DFT results

Q: What does r2SCAN meta-GGA give for an O atom (bonded to 4 In; 2.87 Å from the defect) at an O vacancy holding one H (charge -1; as H on metal; the missing O was bonded to 1 In, 1 Ga and 2 Zn; nearest metals Ga at 1.7 Å, Zn at 1.9 Å, Zn at 1.9 Å, In at 2.6 Å and Ga at 3.2 Å) in a-In–Ga–Zn–O with cation ratio In:Ga:Zn = 4:2:3 (remark: such values missed their lab check; a learned potential made the glass; metals trap two of the electrons, and in HSE06 such forms are almost never as stable as charge +1)?
A: The ¹⁷O quadrupolar coupling constant C_Q is -2.02 MHz and the η (EFG) is 0.89.

Q: What does HSE06 on r²SCAN geometries give for an O atom (bonded to 1 In and 2 Ga; 3.05 Å from the defect) at an O vacancy holding one H (charge +1; as H on metal; the missing O was bonded to 3 Ga; nearest metals Ga at 1.7 Å, Ga at 2.1 Å, Ga at 2.2 Å, Ga at 3.4 Å and Ga at 3.6 Å) in amorphous In-Ga oxide (In:Ga = 1:5) (remark: such values missed their lab check; a learned potential made the glass; the structure isn't a minimum in HSE06)?
A: The ¹⁷O quadrupolar coupling constant C_Q is 6.32 MHz.

Q: What does HSE06 on r²SCAN geometries give for an O atom (bonded to 4 In at 2.13 to 2.29 Å) in a-In₂O₃ (quenched sample no. 6, free of defects) (remark: such values missed their lab check; a learned potential made the glass)?
A: The ¹⁷O quadrupolar coupling constant C_Q is -1.13 MHz.

Q: What does LAK on r²SCAN geometries give for an O atom (bonded to 4 Zn; 3.17 Å from the defect) at an O vacancy holding one H (charge -1; as H on metal; the missing O was bonded to 4 Zn; nearest metals Zn at 1.7 Å, Zn at 1.8 Å, Zn at 1.9 Å, Zn at 2.1 Å and Zn at 3.2 Å) in amorphous In-Zn oxide (In:Zn = 1:5) (remark: such values missed their lab check; a learned potential made the glass; it may ionize in a larger cell; metals trap two of the electrons, and in HSE06 such forms are almost never as stable as charge +1; the sign means little, as η is near 1)?
A: The ¹⁷O quadrupolar coupling constant C_Q is -1.44 MHz.

Task: estimate the r2SCAN meta-GGA result for an O atom (bonded to 1 In and 2 Ga; 3.62 Å from the defect) at an O vacancy (charge +2; the missing O was bonded to 1 In, 1 Ga and 1 Zn; nearest metals In at 2.1 Å, Ga at 2.1 Å, Zn at 2.4 Å, In at 3.2 Å and Ga at 3.3 Å) in a-In–Ga–Zn–O with cation ratio In:Ga:Zn = 3:1:1 (remark: such values missed their lab check; a learned potential made the glass).
Answer: ¹⁷O quadrupolar coupling constant C_Q 5.23 MHz and η (EFG) 0.40

Q: What does HSE06 on r²SCAN geometries give for an O atom (bonded to 2 In and 1 Ga; 1.84 Å from the defect) at interstitial H (charge +1; as a hydroxyl; nearest metals Ga at 2.4 Å, In at 2.6 Å, In at 2.7 Å, In at 2.9 Å and Ga at 3.1 Å) in a-InGaO (In:Ga = 1:2) (remark: such values missed their lab check; a learned potential made the glass)?
A: The ¹⁷O quadrupolar coupling constant C_Q is 5.11 MHz.

Task: estimate the HSE06 on r²SCAN geometries result for an O atom (bonded to 3 Ga at 1.82 to 1.94 Å) in a-In–Ga–Zn–O with cation ratio In:Ga:Zn = 1:4:1 (quenched sample no. 5, free of defects) (remark: such values missed their lab check; a learned potential made the glass).
Answer: ¹⁷O quadrupolar coupling constant C_Q 6.92 MHz

Task: estimate the r2SCAN meta-GGA result for an O atom (bonded to 2 Ga and 1 Zn at 1.82 to 1.94 Å) (the higher in coupling of 2 such) in a-GaZnO (Ga:Zn = 1:1) (quenched sample no. 7, free of defects) (remark: such values missed their lab check; a learned potential made the glass).
Answer: ¹⁷O quadrupolar coupling constant C_Q 5.78 MHz and η (EFG) 0.04

Q: What does HSE06 on r²SCAN geometries give for an O atom (bonded to 1 Ga and 3 Zn at 1.85 to 2.20 Å) in a-GaZnO (Ga:Zn = 1:2) (quenched sample no. 6, free of defects) (remark: such values missed their lab check; a learned potential made the glass)?
A: The ¹⁷O quadrupolar coupling constant C_Q is -2.97 MHz.

Q: What does r2SCAN meta-GGA give for an O atom (bonded to 3 Ga at 1.84 to 1.95 Å) in a-GaZnO (Ga:Zn = 5:1) (quenched sample no. 3, free of defects) (remark: such values missed their lab check; a learned potential made the glass)?
A: The ¹⁷O quadrupolar coupling constant C_Q is 6.13 MHz and the η (EFG) is 0.12.

Task: estimate the HSE06 on r²SCAN geometries result for an O atom (bonded to 2 Ga and 1 Zn; 3.21 Å from the defect) at an O vacancy (charge 0; the missing O was bonded to 2 Ga and 1 Zn; nearest metals Ga at 1.4 Å, Ga at 1.7 Å, Zn at 2.3 Å, Ga at 3.1 Å and Ga at 3.1 Å) in a-GaZnO (Ga:Zn = 2:1) (remark: such values missed their lab check; a learned potential made the glass).
Answer: ¹⁷O quadrupolar coupling constant C_Q 5.32 MHz

Task: estimate the HSE06 on r²SCAN geometries result for an O atom (bonded to 1 In and 2 Zn at 1.89 to 2.05 Å) in amorphous In-Ga-Zn oxide (In:Ga:Zn = 2:1:2) (defect-free, quenched sample 5) (remark: such values missed their lab check; a learned potential made the glass).
Answer: ¹⁷O quadrupolar coupling constant C_Q 6.07 MHz

Q: What does HSE06 on r²SCAN geometries give for an O atom (of a hydroxyl; neighbours Ga at 1.91 Å (which has 5 O), In at 2.37 Å (6 O); H at 0.974 Å; 0.97 Å from the defect) at interstitial H (charge +1; as a hydroxyl; nearest metals Ga at 2.3 Å, Ga at 2.6 Å, In at 2.6 Å, In at 3.0 Å and Ga at 3.0 Å) in a-In–Ga–Zn–O with cation ratio In:Ga:Zn = 2:3:1 (remark: such values missed their lab check; a learned potential made the glass; the sign means little, as η is near 1)?
A: The ¹⁷O quadrupolar coupling constant C_Q is 6.31 MHz and the η (EFG) is 0.82.

Task: estimate the r2SCAN meta-GGA result for an O atom (bonded to 2 In and 1 Ga at 1.82 to 2.10 Å) in a-InGaO (In:Ga = 1:1) (quenched sample no. 8, free of defects) (remark: such values missed their lab check; a learned potential made the glass).
Answer: ¹⁷O quadrupolar coupling constant C_Q 4.65 MHz and η (EFG) 0.38

Task: estimate the r2SCAN meta-GGA result for an O atom (bonded to 1 In and 3 Zn at 1.93 to 2.15 Å) in a-InZnO (In:Zn = 1:2) (quenched sample no. 7, free of defects) (remark: such values missed their lab check; a learned potential made the glass).
Answer: ¹⁷O quadrupolar coupling constant C_Q 2.29 MHz and η (EFG) 0.40

Q: What does LAK on r²SCAN geometries give for an O atom (bonded to 1 Ga and 3 Zn; to 1 Ga and 2 Zn without the defect; 2.63 Å from the defect) at interstitial H (charge -1; as H on metal; nearest metals Zn at 1.6 Å, Zn at 1.7 Å, Ga at 3.0 Å, Ga at 3.1 Å and Zn at 3.6 Å) in a-In–Ga–Zn–O with cation ratio In:Ga:Zn = 1:1:4 (remark: such values missed their lab check; a learned potential made the glass; usually not the lowest form at this charge)?
A: The ¹⁷O quadrupolar coupling constant C_Q is -2.46 MHz.

Q: What does HSE06 on r²SCAN geometries give for an O atom (bonded to 1 In and 2 Ga; 3.61 Å from the defect) at an O vacancy holding two H (charge +2; as one H on metal and a hydroxyl; the missing O was bonded to 1 In, 1 Ga and 1 Zn; nearest metals Zn at 1.9 Å, Ga at 2.1 Å, In at 2.9 Å, Ga at 3.3 Å and Ga at 3.3 Å) in a-In–Ga–Zn–O with cation ratio In:Ga:Zn = 1:2:1 (remark: such values missed their lab check; a learned potential made the glass)?
A: The ¹⁷O quadrupolar coupling constant C_Q is -3.91 MHz.

Task: estimate the HSE06 on r²SCAN geometries result for an O atom (bonded to 3 In and 1 Zn at 1.92 to 2.22 Å) in a-InZnO (In:Zn = 5:1) (quenched sample no. 4, free of defects) (remark: such values missed their lab check; a learned potential made the glass).
Answer: ¹⁷O quadrupolar coupling constant C_Q -2.18 MHz

Task: estimate the LAK on r²SCAN geometries result for an O atom (bonded to 3 In and 1 Zn; 3.95 Å from the defect) at interstitial H (charge +1; as a hydroxyl; nearest metals Zn at 2.6 Å, Ga at 2.8 Å, In at 2.8 Å, In at 2.8 Å and Ga at 2.9 Å) in a-In–Ga–Zn–O with cation ratio In:Ga:Zn = 2:1:3 (remark: such values missed their lab check; a learned potential made the glass; includes a lasting rearrangement of the glass).
Answer: ¹⁷O quadrupolar coupling constant C_Q 2.73 MHz

Q: What does LAK on r²SCAN geometries give for an O atom (bonded to 3 In and 1 Ga; 3.12 Å from the defect) at an O vacancy (charge 0; the missing O was bonded to 2 In and 1 Ga; nearest metals Ga at 1.6 Å, In at 2.0 Å, In at 2.6 Å, In at 3.1 Å and In at 3.4 Å) in a-InGaO (In:Ga = 2:1) (remark: such values missed their lab check; a learned potential made the glass)?
A: The ¹⁷O quadrupolar coupling constant C_Q is 2.98 MHz.

Task: estimate the r2SCAN meta-GGA result for an O atom (bonded to 2 In and 2 Zn at 1.89 to 2.48 Å) in a-InZnO (In:Zn = 2:1) (quenched sample no. 3, free of defects) (remark: such values missed their lab check; a learned potential made the glass).
Answer: ¹⁷O quadrupolar coupling constant C_Q 1.78 MHz and η (EFG) 0.64

Task: estimate the HSE06 on r²SCAN geometries result for an O atom (bonded to 3 In and 1 Zn; 3.10 Å from the defect) at an O vacancy (charge 0; the missing O was bonded to 2 In, 1 Ga and 1 Zn; nearest metals Ga at 1.6 Å, In at 1.9 Å, Zn at 2.3 Å, In at 2.7 Å and Ga at 3.0 Å) in a-In–Ga–Zn–O with cation ratio In:Ga:Zn = 1:1:2 (remark: such values missed their lab check; a learned potential made the glass; includes a lasting rearrangement of the glass).
Answer: ¹⁷O quadrupolar coupling constant C_Q -3.08 MHz

Q: What does LAK on r²SCAN geometries give for an O atom (of a hydroxyl; neighbours In at 2.12 Å (which has 6 O), In at 2.18 Å (6 O); H at 1.007 Å; 1.01 Å from the defect) at interstitial H (charge -1; as a hydroxyl; nearest metals In at 2.5 Å, In at 2.7 Å, In at 2.8 Å, In at 2.8 Å and In at 3.1 Å) in a-InZnO (In:Zn = 1:1) (remark: such values missed their lab check; a learned potential made the glass; it may ionize in a larger cell; metals trap two of the electrons, and in HSE06 such forms are almost never as stable as charge +1)?
A: The ¹⁷O quadrupolar coupling constant C_Q is 5.05 MHz and the η (EFG) is 0.60.

Q: What does LAK on r²SCAN geometries give for an O atom (bonded to 2 Ga and 1 Zn; 3.56 Å from the defect) at an O vacancy holding two H (charge +2; as one H on metal and a hydroxyl; the missing O was bonded to 1 Ga and 3 Zn; nearest metals Ga at 1.6 Å, Zn at 2.1 Å, Zn at 2.1 Å, Zn at 2.6 Å and In at 3.4 Å) in a-In–Ga–Zn–O with cation ratio In:Ga:Zn = 1:3:6 (remark: such values missed their lab check; a learned potential made the glass)?
A: The ¹⁷O quadrupolar coupling constant C_Q is 4.30 MHz.

Q: What does LAK on r²SCAN geometries give for an O atom (bonded to 3 In and 1 Ga; 2.95 Å from the defect) at an O vacancy with one H 2.5 Å away (charge -1; as H on metal; the missing O was bonded to 3 In and 1 Ga; the metals nearest to the vacant site are Ga at 1.6 Å, In at 2.1 Å, In at 2.2 Å, In at 2.4 Å and In at 3.6 Å) in a-In–Ga–Zn–O with cation ratio In:Ga:Zn = 10:1:1 (remark: such values missed their lab check; a learned potential made the glass; the structure isn't a minimum in HSE06; metals trap two of the electrons, and in HSE06 such forms are almost never as stable as charge +1)?
A: The ¹⁷O quadrupolar coupling constant C_Q is -1.92 MHz.

Q: What does LAK on r²SCAN geometries give for an O atom (bonded to 1 In, 1 Ga and 2 Zn; 2.47 Å from the defect) at interstitial H (charge -1; as H on metal; nearest metals In at 1.9 Å, In at 2.0 Å, Zn at 2.3 Å, Zn at 2.8 Å and In at 3.2 Å) in a-In–Ga–Zn–O with cation ratio In:Ga:Zn = 3:1:2 (remark: such values missed their lab check; a learned potential made the glass; usually not the lowest form at this charge)?
A: The ¹⁷O quadrupolar coupling constant C_Q is 2.13 MHz.

Q: What does LAK on r²SCAN geometries give for an O atom (bonded to 2 Ga and 1 Zn; to 1 In, 2 Ga and 1 Zn without the defect; 1.48 Å from the defect) at an O vacancy (charge +2; the missing O was bonded to 1 In, 1 Ga and 2 Zn; nearest metals Zn at 1.5 Å, Ga at 2.3 Å, In at 2.4 Å, Ga at 3.2 Å and Zn at 3.3 Å) in InGaZnO₄ in a low-density amorphous state at 5.53 g/cm³ (remark: such values missed their lab check; a learned potential made the glass)?
A: The ¹⁷O quadrupolar coupling constant C_Q is 4.34 MHz.

Task: estimate the HSE06 on r²SCAN geometries result for an O atom (bonded to 4 Zn at 1.88 to 2.08 Å) (the higher in coupling of 2 such) in a-GaZnO (Ga:Zn = 1:5) (quenched sample no. 4, free of defects) (remark: such values missed their lab check; a learned potential made the glass).
Answer: ¹⁷O quadrupolar coupling constant C_Q 4.08 MHz

Q: What does r2SCAN meta-GGA give for an O atom (bonded to 1 In and 3 Ga; to 1 In and 2 Ga without the defect; 3.54 Å from the defect) at an O vacancy holding two H (charge +2; as one H on metal and a hydroxyl; the missing O was bonded to 1 Ga and 3 Zn; nearest metals Zn at 1.8 Å, Zn at 1.9 Å, Ga at 2.2 Å, Zn at 2.9 Å and Ga at 3.3 Å) in amorphous In-Ga-Zn oxide (In:Ga:Zn = 1:3:2) (remark: such values missed their lab check; a learned potential made the glass)?
A: The ¹⁷O quadrupolar coupling constant C_Q is 1.78 MHz and the η (EFG) is 0.81.

Task: estimate the LAK on r²SCAN geometries result for an O atom (bonded to 3 Ga; 2.57 Å from the defect) at an O vacancy (charge 0; the missing O was bonded to 3 Ga; nearest metals Ga at 2.1 Å, Ga at 2.1 Å, Ga at 2.3 Å, Ga at 3.0 Å and Ga at 3.2 Å) in a-Ga₂O₃ (remark: such values missed their lab check; a learned potential made the glass).
Answer: ¹⁷O quadrupolar coupling constant C_Q 6.71 MHz

Q: What does HSE06 on r²SCAN geometries give for an O atom (bonded to 2 In and 1 Ga; to 2 In and 2 Ga without the defect; 3.64 Å from the defect) at interstitial H (charge -1; as a hydroxyl; nearest metals Ga at 2.5 Å, In at 2.7 Å, In at 2.9 Å, In at 2.9 Å and In at 3.0 Å) in amorphous In-Ga-Zn oxide (In:Ga:Zn = 3:2:1) (remark: such values missed their lab check; a learned potential made the glass; it may ionize in a larger cell; metals trap two of the electrons, and in HSE06 such forms are almost never as stable as charge +1; includes a lasting rearrangement of the glass)?
A: The ¹⁷O quadrupolar coupling constant C_Q is 5.90 MHz.